First-principles data

At the PET-OMat-S (machine-learned potential) level, a Fe substitutional on Pt (Fe(Pt)) in Ni3PtCo3Mn (Pmm2) (1-in-4 replacement) shows a substitution energy of 0.04 eV.

According to SevenNet-0+D3(BJ) (machine-learned potential), a Pb substitutional on Sn (Pb(Sn)) in Sn2Hf3S2Se8 (P-3m1) (1-in-6 replacement) has a substitution energy of 0.95 eV.

At the PET-OMAD-S (machine-learned potential) level, a Ta substitutional on Ti (Ta(Ti)) in AgNi2Ti2 (P4/mbm) (1-in-12 replacement) shows a substitution energy of 0.57 eV.

At the DFT (PBEsol) level, a Mo substitutional on Co (Mo(Co)) in CoFe2Ge (F-43m) (1-in-8 replacement) shows a substitution energy of 0.94 eV.

According to r2SCAN meta-GGA, a Sn substitutional on Ge (Sn(Ge)) in potassium germyl (KGeH3) (Pm) (1-in-6 replacement) has a substitution energy of 0.40 eV.

At the DFT (PBEsol) level, a Cd substitutional on Sb (Cd(Sb)) in SnNi2Sb (Pmmn) (1-in-8 replacement) shows a substitution energy of 0.86 eV.

According to rev-vdW-DF2, a Sb substitutional on Te (Sb(Te)) in ordered GaTe0.5Se0.5 (P63mc) (1-in-8 doping, with +0.8% equibiaxial strain parallel to (0001)) has a substitution energy of 1.12 eV.

According to HSE06 hybrid DFT, a Hg substitutional on Ag (Hg(Ag)) (site 2 of 2) in Ag3PdSc3O8 (C2/m) (1-in-6 replacement) has a substitution energy of 0.60 eV.

At the DFT (PBEsol) level, As substituting for Si in YRh4Si2 (P42/mnm) (1 in 8) shows a substitution energy of 0.56 eV.

At the revTPSS level, an Au substitutional on Pd (Au(Pd)) in PdRh2Nb (P4/mmm) (1-in-8 replacement) (remark: doubtful: it includes the strain energy of another functional's geometry) shows a substitution energy of 0.41 eV.

At the r2SCAN meta-GGA level, a Ba substitutional on Nb (Ba(Nb)) in rock-salt niobium(IV) carbide (Fm-3m) (1-in-16 replacement) (remark: doubtful: two programs disagree under PBEsol) shows a substitution energy of 8.49 eV.

According to AM05, Pd substituting for Ag in Au2AgSn (P4/mmm) (1 in 8) (remark: doubtful: it includes the strain energy of another functional's geometry) has a substitution energy of -0.47 eV.